Calculated properties

Formula	Space group	System	Method	Phonon frequency at which cumulative κ_lat reaches 50% of the total [1/cm]	Phonon frequency at which cumulative κ_lat reaches 90% of the total [1/cm]
WMoSeS3	P3m1, No. 156	at 300 K	r2SCAN+rVV10	96	142
ZnScAlO4	Imma, No. 74	at 600 K	DFT-r2SCAN	81	248
NaGaO2	Pna21	at 300 K	DFT-r2SCAN	62	178
MgZn2N2	P-3m1	at 300 K	DFT-r2SCAN	81	271